DFT results

Calculations on SrAg3Zn in P63/mmc with r2SCAN yield a unscreened plasma energy of free electrons of 4.94 eV, a least unscreened plasma energy over polarisations of 4.85 eV, a lowest plasmon of 7.68 eV, a plasmonic quality −ε1/ε2 at 633 nm of 1.4, a sunlight absorbed by an opaque piece of 26 % and a daylight through a 10 nm film of 38 %.

Calculations on Mg2MnRh5B2 in P4/mbm with r2SCAN yield an electrons per atom (filled shells, Mn 3d) of 5.5, a band centre from the Fermi level (filled shells, Mn 3d) of -2.84 eV, an electrons per atom (filled shells, Rh 4d) of 8.4, a band centre from the Fermi level (filled shells, Rh 4d) of -2.82 eV, an electrons per atom (filled shells, B 2p) of 2.5 and a band centre from the Fermi level (filled shells, B 2p) of -4.62 eV.

With HSE06, we obtain for Bi2Cs3 in C2/c a theoretical least direct gap of 0.13 eV.

Calculations on AgCuMgSc in F-43m with r2SCAN yield a unscreened plasma energy of free electrons of 5.67 eV, a lowest plasmon of 11.52 eV, a plasmonic quality −ε1/ε2 at 633 nm of 0.66, a sunlight absorbed by an opaque piece of 32 %, a daylight through a 10 nm film of 44 % and a mean interband ε2 from 800 to 2500 nm of 29.

With r2SCAN, we obtain for PdFe2Y6 in Immm a formation energy of -0.12 eV/atom.

Calculations on Pd2ScSb in I4/mmm with r2SCAN yield a quadrupole coupling size (Pd) of 34.5 MHz, a highest NQR line (Pd) of 10.3 MHz, a field gradient Vzz (Sb) of 22.1 ×10²¹ V/m², a field gradient's asymmetry (Sb) of 0.00, a quadrupole coupling size (Sb) of 290 MHz and a highest NQR line (Sb) of 87.0 MHz.

With r2SCAN, we obtain for Cu2PdNiSc4 in R-3m a theoretical band gap of 0.00 eV.

Calculations on Cr3Hf2Si4 in P21/c with r2SCAN yield an electrons per atom (filled shells, Hf 5d) of 3.3, a band centre from the Fermi level (filled shells, Hf 5d) of -3.10 eV, an electrons per atom (filled shells, Cr 3d) of 5.3, a band centre from the Fermi level (filled shells, Cr 3d) of -2.14 eV, an electrons per atom (filled shells, Si 3p) of 2.9 and a band centre from the Fermi level (filled shells, Si 3p) of -4.02 eV.